{"formula": "D022 VPt3", "sg": "I4/mmm, #139", "case": "ε_biax = +3% in the (100) plane, all other strains zero", "xc": "DFT (PBEsol)", "electronic DOS in a window of about ±0.2 eV centered on the Fermi energy [states/eV per atom]": 0.950, "average Fermi velocity [10⁵ m/s]": 3.055, "spin polarization around the Fermi energy [%]": 32.07, "maximum atom-resolved spin moment [μB]": 0.723, "strain energy E_s [meV atom⁻¹]": 44.29, "half-trace of the in-plane stress tensor (compression negative) [GPa]": 15.19, "expt.": "unstrained VPt3 (phase not stated): ordered moment 1 μB (for V, 1.7 K, atomically ordered)"}
{"formula": "In2Mg", "sg": "C2/m, #12", "xc": "r2SCAN meta-GGA", "remark": "doubtful", "electronic DOS in a window of about ±0.2 eV centered on the Fermi energy [states/eV per atom]": 0.409}
{"formula": "Ge2Sn5C", "sg": "Pmm2", "xc": "r2SCAN meta-GGA", "electronic DOS in a window of about ±0.2 eV centered on the Fermi energy [states/eV per atom]": 0.217}
{"formula": "AgAl7", "sg": "Fmmm, #69", "xc": "r2SCAN+SOC", "electronic DOS in a window of about ±0.2 eV centered on the Fermi energy [states/eV per atom]": 0.327}
{"formula": "YNi", "sg": "Cmcm, #63", "xc": "r2SCAN+rVV10", "electronic DOS in a window of about ±0.2 eV centered on the Fermi energy [states/eV per atom]": 0.712, "average Fermi velocity [10⁵ m/s]": 3.910}
{"formula": "LaZrCo2Ge2", "sg": "P-3m1, #164", "xc": "r2SCAN meta-GGA", "electronic DOS in a window of about ±0.2 eV centered on the Fermi energy [states/eV per atom]": 0.588}
{"formula": "L12 Ag3In", "xc": "HSE06 hybrid DFT", "electronic DOS in a window of about ±0.2 eV centered on the Fermi energy [states/eV per atom]": 0.241, "average Fermi velocity [10⁵ m/s]": 14.35}
{"formula": "PtNO2F6", "sg": "Cmmm", "case": "at 1.5 GPa", "xc": "rVV10", "electronic DOS in a window of about ±0.2 eV centered on the Fermi energy [states/eV per atom]": 0.653, "spin polarization around the Fermi energy [%]": -75.59, "maximum atom-resolved spin moment [μB]": 0.401}
{"formula": "HfTi3N4", "sg": "Pmmm, #47", "xc": "optPBE-vdW", "electronic DOS in a window of about ±0.2 eV centered on the Fermi energy [states/eV per atom]": 0.413}
{"formula": "Hg2GeSiBi4", "sg": "I-4, #82", "xc": "r2SCAN+SOC", "electronic DOS in a window of about ±0.2 eV centered on the Fermi energy [states/eV per atom]": 0.150}
{"formula": "Sc2SeTe", "sg": "R3m", "xc": "optPBE-vdW", "electronic DOS in a window of about ±0.2 eV centered on the Fermi energy [states/eV per atom]": 0.752, "average Fermi velocity [10⁵ m/s]": 2.603, "Drude ħω_p (rms average over x, y and z) [eV]": 2.438, "ħω_p,ab [eV]": 2.661, "c-axis Drude plasma frequency [eV]": 1.915, "(ρλ)_avg over directions [10⁻¹⁶ Ω m²]": 25.32}
{"formula": "Ti3Ta2Zn", "sg": "Cmmm, #65", "xc": "rSCAN", "remark": "doubtful: the cells may differ in a second way, such as a distortion that only some of them made, so their differences needn't come from the stated change", "electronic DOS in a window of about ±0.2 eV centered on the Fermi energy [states/eV per atom]": 1.131}
{"formula": "Ba2NiCu", "sg": "Amm2, #38", "case": "using the Ba2PtCu cell parameters", "xc": "r2SCAN meta-GGA", "electronic DOS in a window of about ±0.2 eV centered on the Fermi energy [states/eV per atom]": 0.726, "average Fermi velocity [10⁵ m/s]": 3.459}
{"formula": "SrNiCu2", "sg": "R-3m, #166", "xc": "DFT-LDA", "electronic DOS in a window of about ±0.2 eV centered on the Fermi energy [states/eV per atom]": 0.498, "average Fermi velocity [10⁵ m/s]": 4.922}
{"formula": "BaSrAuAg", "sg": "F-43m", "xc": "HISS", "electronic DOS in a window of about ±0.2 eV centered on the Fermi energy [states/eV per atom]": 0.678, "average Fermi velocity [10⁵ m/s]": 5.643, "VRH shear modulus G [GPa]": 13.63, "Hill-averaged Young's modulus [GPa]": 35.37, "c11 [GPa]": 49.34, "c12 [GPa]": 19.10}
{"formula": "Ir3CuAl4", "sg": "P4/mmm, #123", "xc": "LDA (VWN)", "electronic DOS in a window of about ±0.2 eV centered on the Fermi energy [states/eV per atom]": 0.333}
{"formula": "Sn2GeSi2", "sg": "R-3m, #166", "case": "ε_biax = -1.6% in the (0001) plane", "xc": "mBEEF", "electronic DOS in a window of about ±0.2 eV centered on the Fermi energy [states/eV per atom]": 0.111}
{"formula": "Ta2NbSi", "sg": "Ama2, #40", "xc": "HSE03+SOC", "electronic DOS in a window of about ±0.2 eV centered on the Fermi energy [states/eV per atom]": 0.882}
{"formula": "Ag2Sn", "sg": "Cmcm, #63", "xc": "DFT (PBEsol)", "remark": "doubtful: it relaxed to a cell whose proportions differ from the given one's by over 8%", "electronic DOS in a window of about ±0.2 eV centered on the Fermi energy [states/eV per atom]": 0.300, "Drude ħω_p (rms average over x, y and z) [eV]": 6.128, "(ρλ)_avg over directions [10⁻¹⁶ Ω m²]": 12.84}
{"formula": "Au3Zn2", "sg": "I4/mmm, #139", "xc": "r2SCAN+SOC", "electronic DOS in a window of about ±0.2 eV centered on the Fermi energy [states/eV per atom]": 0.246}
{"formula": "SrHfCu4Al2", "sg": "P-6m2, #187", "case": "using the CaHfCu4Al2 cell parameters", "xc": "r2SCAN meta-GGA", "electronic DOS in a window of about ±0.2 eV centered on the Fermi energy [states/eV per atom]": 0.454}
{"formula": "Ir3Al5", "sg": "P2/m, #10", "xc": "vdW-DF2", "electronic DOS in a window of about ±0.2 eV centered on the Fermi energy [states/eV per atom]": 0.300}
{"formula": "CsCo2P2", "sg": "I4/mmm, #139", "case": "+1.6% strain along the [001] axis, no transverse cell relaxation", "xc": "revTPSS", "electronic DOS in a window of about ±0.2 eV centered on the Fermi energy [states/eV per atom]": 0.476}
{"formula": "LaCdGa2Al", "sg": "I-4m2, #119", "xc": "r2SCAN meta-GGA", "electronic DOS in a window of about ±0.2 eV centered on the Fermi energy [states/eV per atom]": 0.392, "Drude ħω_p (rms average over x, y and z) [eV]": 3.528, "ħω_p,ab [eV]": 3.430, "c-axis Drude plasma frequency [eV]": 3.716, "(ρλ)_avg over directions [10⁻¹⁶ Ω m²]": 22.16, "in-plane ρ_0 × λ (⊥ c) [10⁻¹⁶ Ω m²]": 23.94}
{"formula": "Ni2CoIn3", "sg": "Cmmm, #65", "case": "using the Ni2AuIn3 cell parameters", "xc": "optB88-vdW", "electronic DOS in a window of about ±0.2 eV centered on the Fermi energy [states/eV per atom]": 1.060, "spin polarization around the Fermi energy [%]": -40.29, "maximum atom-resolved spin moment [μB]": 0.663}
{"formula": "TiAu4", "sg": "I4/m, #87", "case": "ε_[100] = -1.5%, uniaxial", "xc": "r2SCAN meta-GGA", "electronic DOS in a window of about ±0.2 eV centered on the Fermi energy [states/eV per atom]": 0.637, "strain energy E_s [meV atom⁻¹]": 1.031, "uniaxial stress (tension positive) [GPa]": -1.233}
{"formula": "HfTiZn4Al2", "sg": "P-6m2, #187", "xc": "BEEF-vdW", "electronic DOS in a window of about ±0.2 eV centered on the Fermi energy [states/eV per atom]": 0.714}
{"formula": "rock-salt TaC", "sg": "Fm-3m", "case": "+0.8% biaxial strain in the (110) plane", "xc": "HSE06 hybrid DFT", "electronic DOS in a window of about ±0.2 eV centered on the Fermi energy [states/eV per atom]": 0.253, "average Fermi velocity [10⁵ m/s]": 11.82, "strain energy E_s [meV atom⁻¹]": 3.091, "half-trace of the in-plane stress tensor (compression negative) [GPa]": 5.609}
{"formula": "Tl2O2ClI", "sg": "Pmm2", "case": "+3.6% biaxial strain in the (001) plane", "xc": "PBEsol+D3", "electronic DOS in a window of about ±0.2 eV centered on the Fermi energy [states/eV per atom]": 0.150}
{"formula": "SrPdAl3", "sg": "I4mm, #107", "case": "strained +2.25% in shear between [001] and [110]", "xc": "DFT (PBEsol)", "electronic DOS in a window of about ±0.2 eV centered on the Fermi energy [states/eV per atom]": 0.459, "strain energy E_s [meV atom⁻¹]": 1.273, "shearing stress (τ) [GPa]": 0.909}
{"formula": "YRh2B2", "sg": "Fddd, #70", "case": "using the CaRh2B2 cell parameters", "xc": "LAK", "electronic DOS in a window of about ±0.2 eV centered on the Fermi energy [states/eV per atom]": 0.390}
{"formula": "YScTi", "sg": "I4mm, #107", "xc": "r2SCAN meta-GGA", "electronic DOS in a window of about ±0.2 eV centered on the Fermi energy [states/eV per atom]": 1.633, "average Fermi velocity [10⁵ m/s]": 2.116, "Drude ħω_p (rms average over x, y and z) [eV]": 3.173, "ħω_p,ab [eV]": 3.562, "c-axis Drude plasma frequency [eV]": 2.199, "(ρλ)_avg over directions [10⁻¹⁶ Ω m²]": 12.49}